Computed values

Within r2SCAN+rVV10, SiSTe [#14] is found to have an enthalpy of formation of -0.43 eV/atom.